DFT results

- AlN(0001) with adsorbed H, reaction GaCH3(g) + H* → GaH(CH3)* (insertion in a surface bond) at a surface Al atom, H coverage of 3/4 monolayer, surface supercell of 1.00 nm²: rev-vdW-DF2//r2SCAN+rVV10 (remark: not checked against measurements; other bonds change too) reaction energy relative to the separated reactants -2.43 eV
- H loss from adsorbed Mo(NH3)Cl4 to give Mo(NH2)Cl4* and H* on β-Mo2N(001) with Mo/N termination: RPBE//rev-vdW-DF2 (remark: this method puts whole depositions too far uphill) reaction energy with each species adsorbed separately -0.08 eV
- Ti(C2H4)I3 dissociation into TiI3 and C2H4 on the Al-terminated (110) surface of γ-TiAl: r2SCAN+rVV10//rev-vdW-DF2 (remark: this method puts whole depositions too far uphill; the slab's lower magnetic state isn't used) reaction energy with each species adsorbed separately 0.31 eV
- *CH2C(CH2)OH → *CH2C(CH)OH + *H over Ir(111): optB88-vdW//rev-vdW-DF2 (remark: not checked against measurements) reaction energy with each species adsorbed separately 0.05 eV
- H-covered Si0.75Ge0.25(001)-2×1, reaction H* + H* → H2(g) (recombinative desorption) at neighbouring atoms of two dimers in one row (Si-H and Si-H), 2.41 nm² cell: HSE06-D3(BJ)//r2SCAN+rVV10 (remark: not checked against measurements; one random arrangement of the alloy) reaction energy ΔEr to the isolated products 2.35 eV, reaction energy to the adsorbed products, before desorption 2.27 eV, desorption energy of the volatile product 0.07 eV
- *CH3CC → *CH2CC + *H over Cu(111): r2SCAN+rVV10//rev-vdW-DF2 (remark: not checked against measurements) reaction energy with each species adsorbed separately 0.45 eV
- bare Mo(110) slab, reaction MoO2Cl2 → MoO2Cl* + Cl* at a full inhibitor layer of HCOOH (bound by HCOOH → CHO2* + ½ H2; 7.2 per nm²), 1.54 nm² periodic slab model: rev-vdW-DF2//r2SCAN+rVV10 (remark: not checked against measurements) energy change of reaction from isolated reactants to adsorbed products 0.60 eV
- otherwise H-covered GaN(0001), strained by +3.0% in its plane, reaction NH2* + H* → NH3(g) (recombinative desorption) at two neighbouring top atoms (Ga-NH2 and Ga-H), H on three top atoms in four, 1.11 nm² cell: HSE06-D3(BJ)//r2SCAN+rVV10 (remark: not checked against measurements) reaction energy ΔEr to the isolated products 2.57 eV, reaction energy to the adsorbed products, before desorption 0.73 eV, desorption energy of the volatile product 1.84 eV
- reaction Ti(HI)N* → TiN* + HI* on N/Ti-terminated TiN(100): rev-vdW-DF2 (remark: this method puts whole depositions too far uphill) reaction energy with each species adsorbed separately 0.41 eV
- reaction RuO(Cp)* → Ru(Cp)* + O* on Ru(10-15): optB88-vdW//rev-vdW-DF2 (remark: this method puts whole depositions too far uphill) reaction energy with each species adsorbed separately -0.74 eV
- otherwise H-covered 4H-SiC(0001), reaction SiH2(g) → SiH2* (addition to dangling bonds; one Si atom bonds to the bare site) at a bare Si atom, a neighbouring Si bears H, 0.98 nm² cell: r2SCAN+rVV10 (remark: not checked against measurements; a structure isn't fully relaxed) reaction energy relative to the separated reactants -2.79 eV
- the reaction SiN(CH3)2* → N(CH3)2* + Si* on Si-terminated TiSi(210) (axes b < c < a): r2SCAN+rVV10//rev-vdW-DF2 (remark: not checked against measurements) reaction energy with each species adsorbed separately 0.32 eV
- reaction Rh(cod)(Cp)* → Rh(Cp)* + cod* on Rh(111), cod: 1,5-cyclooctadiene: RPBE//rev-vdW-DF2 (remark: this method puts whole depositions too far uphill) reaction energy with each species adsorbed separately -0.45 eV
- cleavage of SiF2CH3* into CH3* and SiF2* on δ-Ni2Si(100) terminated by Ni (axis convention b < a < c): optB88-vdW//rev-vdW-DF2 (remark: not checked against measurements) reaction energy with each species adsorbed separately 0.34 eV
- surface reaction NH2(ads) + O(ads) → NH(ads) + OH(ads) on Ni(111): rev-vdW-DF2 (remark: not checked against measurements) reaction energy with each species adsorbed separately -0.16 eV
- otherwise adsorbate-free Si(001)-(2×1), reaction H* + H* → H2(g) (recombinative desorption) at neighbouring atoms of two dimers in one row (Si-H and Sn-H), 2.36 nm² simulation cell: r2SCAN+rVV10 (remark: not checked against measurements; a state with two lone dangling bonds may have a lower, spin-polarized form) reaction energy ΔEr to the isolated products 1.09 eV, reaction energy to the adsorbed products, before desorption 1.26 eV
- surface reaction Al(CH3)F_ads → Al(CH3)_ads + F_ads on CoAl(110), Al/Co termination: rev-vdW-DF2 (remark: this method puts whole depositions too far uphill) reaction energy with each species adsorbed separately 0.53 eV
- the reaction HCO* → CO* + H* on Ni/Si-terminated NiSi(111): RPBE//rev-vdW-DF2 (remark: not checked against measurements) reaction energy with each species adsorbed separately 0.24 eV
- Ta(NH2)I4_ad + H_ad → Ta(NH2)I3_ad + HI_ad on TaN(10-11) (ε phase, N-terminated): optB88-vdW//rev-vdW-DF2 (remark: this method puts whole depositions too far uphill) reaction energy with each species adsorbed separately 1.28 eV
- amorphous SiO2 film surface with an areal OH density of 4.1/nm², reaction Ru(acac)2(CO)2 → Ru(acac)2(CO)* + CO (Ru(acac)2(CO)2 = bis(acetylacetonato)dicarbonylruthenium) at a full inhibitor layer of (dimethylamino)trimethylsilane (bound by SiMe3(NMe2) + H* → SiC3H9* + C2H7N; 2.8 per nm²), less one molecule per cell,, 1.45 nm² periodic slab model: rev-vdW-DF2//r2SCAN+rVV10 (remark: not checked against measurements; one patch of a glass that a learned potential made; the slab has a lower form) energy change of reaction from isolated reactants to adsorbed products 1.09 eV, net reaction energy with reactants and products at infinite separation 1.22 eV
- the reaction Ir(Me-amd)(CO)* → Ir(Me-amd)* + CO* on Si-terminated IrSi(011) (axes b < a < c), Me-amd: N,N'-dimethylacetamidinate: r2SCAN+rVV10//rev-vdW-DF2 (remark: this method puts whole depositions too far uphill) reaction energy with each species adsorbed separately 0.63 eV
- H loss from CH3C(CH2)N* to give CH3C(CH)N* and H* on the Si-terminated (10-11) facet of hexagonal-phase MoSi2: r2SCAN+rVV10//rev-vdW-DF2 (remark: not checked against measurements) reaction energy with each species adsorbed separately -0.39 eV
- β-Si3N4(0001) surface with OH and NH densities of 6.0 and 6.0 nm⁻², respectively, reaction N-H* + Hf(NO3)4 → N-Hf(NO3)3* + HNO3, 1.50 nm² periodic slab model: HSE06-D3(BJ)//r2SCAN+rVV10 (remark: not checked against measurements; other bonds change too; the slab has a lower form) energy change of reaction from isolated reactants to adsorbed products -0.05 eV, net reaction energy with reactants and products at infinite separation 0.49 eV, ΔE_des (gaseous product) 0.54 eV
- bare Pt(111) slab, reaction Ru(tmm)(CO)3 → Ru(tmm)(CO)2* + CO* (Ru(tmm)(CO)3 = tricarbonyl(trimethylenemethane)ruthenium) at a full inhibitor layer of ethanol (bound by EtOH → C2H5O* + ½ H2; 4.2 per nm²), less one molecule per cell,, 1.67 nm² periodic slab model: optB88-vdW//r2SCAN+rVV10 (remark: not checked against measurements) energy change of reaction from isolated reactants to adsorbed products -0.18 eV
- amorphous Al2O3 with 7.2 OH per nm², reaction O-[C3H9Si]* + GaMe3 → O-GaMe2* + [C3H9Si]Me (GaMe3 = trimethylgallium) at a full inhibitor layer of (dimethylamino)trimethylsilane (bound by SiMe3(NMe2) + H* → SiC3H9* + C2H7N; 2.7 per nm²), less one molecule per cell,, 1.11 nm² cell: ωB97M-V//r2SCAN+rVV10 (remark: not checked against measurements; one patch of a glass that a learned potential made; the slab has a lower form) energy change of reaction from isolated reactants to adsorbed products 0.08 eV, net reaction energy with reactants and products at infinite separation 0.67 eV
- hydrogenated a-C containing 36 atom % H (C96H54 supercell), reaction C=C + HF → C(F)-CH of one molecule with one C=C bond, at one 1.34 Å bond picked for a low transition state, with the attacked C bonded to 3 C, and the double bond's other C to 1 H and 2 C at angles of 116° and 128° to the bond: rev-vdW-DF2 on r2SCAN+rVV10 geometries (remark: the same calculation in r2SCAN+rVV10 missed its lab check on reaction energies; the glass is a bond-switching model) net reaction energy E_rxn (reference: molecule in vacuum and empty glass matrix, negative values favorable) -0.71 eV
- the reaction Cu(CF3C(O)CC(CF3)O)(cod)* → Cu(cod)* + CF3C(O)CC(CF3)O* on Al-terminated θ-CuAl2(001), cod: 1,5-cyclooctadiene: optB88-vdW//rev-vdW-DF2 (remark: this method puts whole depositions too far uphill) reaction energy with each species adsorbed separately -0.61 eV
- *AlH3Br → *AlH2Br + *H over W(110): rev-vdW-DF2 (remark: this method puts whole depositions too far uphill) reaction energy with each species adsorbed separately -0.23 eV
- the reaction SiF2* → SiF* + F* on Si/Ti-terminated Ti5Si3(0001): optB88-vdW//rev-vdW-DF2 (remark: not checked against measurements; the program warned about an electronic state) reaction energy with each species adsorbed separately -0.61 eV
- SiH3SiH2* dissociation to SiH3* + SiH2* on Si-terminated TiSi2 (C54) (111): RPBE//rev-vdW-DF2 (remark: not checked against measurements) reaction energy with each species adsorbed separately -0.08 eV
- hydroxylated monoclinic HfO2(-111), with 2.3 terminal OH and 2.3 bridging OH per nm², reaction OH* + aniline → NHPh* + H2O, 1.31 nm² cell: rev-vdW-DF2//r2SCAN+rVV10 (remark: not checked against measurements) energy change of reaction from isolated reactants to adsorbed products -0.78 eV, net reaction energy with reactants and products at infinite separation 0.25 eV, ΔE_des (gaseous product) 1.03 eV
- reaction NbCl2* + H* → NbCl* + HCl* on Si-terminated NbSi2(10-12): optB88-vdW//rev-vdW-DF2 (remark: this method puts whole depositions too far uphill; the surface itself rearranges) reaction energy with each species adsorbed separately 1.53 eV